DFT results

Ba8Sb5Cl [I-4]
functional: r2SCAN+rVV10
electron DOS mass m_de: 0.68 m_e
effective density of states for electrons at T = 300 K: 1.4e+19 per cm³
CB1–CB2 separation: 0.08 eV
effective mass (holes): 0.77 m_e
DOS effective mass m*_DOS (holes): 1.6 m_e
effective density of states in the valence band at 300 K: 4.8e+19 per cm³

GeRuSe [Pmn2₁]
functional: DFT-r2SCAN
E above hull: 34 meV/atom
cohesion energy: 4.60 eV per atom
theoretical density: 8.07 g/cc